{"formula": "In2Ga3N3Sb2", "sg": "R3m", "xc": "PET-OMAD-S (machine-learned potential)", "volume [Å³ per atom]": 18.0}
{"formula": "PbAl2ZrO6", "sg": "R32", "xc": "GGA-PBEsol", "calculated band gap [eV]": 2.12}
{"formula": "YNiIn", "sg": "P63/mmc", "xc": "GGA-PBEsol", "density of states within about 0.2 eV of the Fermi level [states/eV per atom]": 0.655, "energy relative to the P-62m structure [meV/atom]": 106.7}
{"formula": "Sc2HfZr3Zn6", "sg": "I4mm", "case": "(001)-plane biaxial strain: -1%", "xc": "PET-OMat-S (machine-learned potential)", "energy relative to the unstrained cell [meV/atom]": 0.689, "mean in-plane stress, positive in tension [GPa]": -0.571}
{"formula": "Ni8AuCoSn2", "sg": "P3m1", "xc": "GGA-PBEsol", "calculated band gap [eV]": 0.00}
{"formula": "HfZr2Pt4As4", "sg": "I-42m", "xc": "PET-OMAD-S (machine-learned potential)", "energy of formation [eV per atom]": -0.76}
{"formula": "SnGeBi4Se8", "case": "isolated sheet", "xc": "HSEsol", "remark": "doubtful", "electron affinity [eV]": 5.83}
{"formula": "RbReF6", "sg": "Fm-3m", "xc": "GGA-PBEsol", "energy of formation [eV per atom]": -2.35}
{"formula": "MgSiB4", "sg": "P6/mmm", "case": "lattice parameters set to MgAlB4 values", "xc": "GGA-PBEsol", "density of states within about 0.2 eV of the Fermi level [states/eV per atom]": 0.152}
{"formula": "Mo5CrN6", "sg": "C2/m", "case": "on the lattice of Hf5CrN6", "xc": "DFT-LDA", "calculated band gap [eV]": 0.00}
{"formula": "Ba2AgGa2O6", "sg": "C2/m", "xc": "r2SCAN meta-GGA", "reflectance at 589 nm [%]": 12.28, "refractive index at 589 nm": 2.074, "extinction coefficient at 589 nm": 0.086, "refractive index at 193 nm": 2.023, "extinction coefficient at 193 nm": 0.743}
{"formula": "Hf2SnGeO8", "sg": "Pmmm", "xc": "SevenNet-0 (machine-learned potential)", "bulk modulus [GPa]": 187}
{"formula": "Zr3Ta3Si4", "sg": "Amm2", "xc": "PET-OMat-S (machine-learned potential)", "lowest optical phonon at the zone centre (negative if imaginary) [cm⁻¹]": 93.34}
{"formula": "ZrV2N", "sg": "Cmmm", "xc": "SevenNet-l3i5 (machine-learned potential)", "volume [Å³ per atom]": 13.8}
{"formula": "AuAgF6", "sg": "P3", "xc": "r2SCAN meta-GGA", "density [g/cm³]": 5.202, "mean distance to the nearest neighbour [Å]": 2.017, "lattice constant a [Å]": 5.681, "lattice constant c [Å]": 14.35}
{"formula": "In2AlP3", "sg": "C2/m", "case": "(001)-plane biaxial strain: +1.5%", "xc": "GGA-PBEsol", "density of states within about 0.2 eV of the Fermi level [states/eV per atom]": 0.319, "energy relative to the unstrained cell [meV/atom]": 3.047, "mean in-plane stress, positive in tension [GPa]": 1.632}
{"formula": "PtNi3Si4", "sg": "Cmc21", "case": "+1.5% shear, axes [100] and [010]", "xc": "r2SCAN meta-GGA", "mean distance to the nearest neighbour [Å]": 2.301, "shortest distance from Pt to its first shell of neighbours [Å]": 2.372, "longest distance from Pt to its first shell of neighbours [Å]": 2.806}
{"formula": "Sc8Te3Se9", "sg": "C2", "case": "(010)-plane biaxial strain: +4.5%", "xc": "MACE-MPA-0 (machine-learned potential)", "energy relative to the unstrained cell [meV/atom]": 24.73, "mean in-plane stress, positive in tension [GPa]": 3.135}
{"formula": "Mg3SiO", "sg": "Pm-3m", "xc": "DFT-LDA", "volume [Å³ per atom]": 14.2}
{"formula": "Ni5Mn2Sb", "sg": "I4/mmm", "xc": "MACE-MPA-0 (machine-learned potential)", "volume [Å³ per atom]": 12.5}
{"formula": "LiHg2GaTe4", "sg": "I-42m", "xc": "PET-OMat-S (machine-learned potential)", "bulk modulus [GPa]": 29}
{"formula": "ReFeRhGe", "sg": "F-43m", "xc": "HSE06 hybrid DFT", "remark": "doubtful", "energy of formation [eV per atom]": 0.18}
{"formula": "Zr2SnP", "sg": "P63/mmc", "xc": "PET-OMat-S (machine-learned potential)", "bulk modulus [GPa]": 104}
{"formula": "IrNi3", "sg": "C2/m", "xc": "SevenNet-0 (machine-learned potential)", "lowest optical phonon at the zone centre (negative if imaginary) [cm⁻¹]": 104.1}